DFT results

harmonic transition-state theory on rev-vdW-DF2 predicts that the Mo(111) surface reaction MoO((CH3)3CN) → MoO + (CH3)3CN (all species adsorbed) (remark: this method missed its lab check on barriers) has a log10 of the forward rate constant in s⁻¹ at 200 °C of 0.1, a log10 of the forward rate constant in s⁻¹ at 300 °C of 2.4, a log10 of the forward rate constant in s⁻¹ at 400 °C of 3.9 and a log10 k_b (s⁻¹ per site, unit coverages) at 300 °C of 8.0.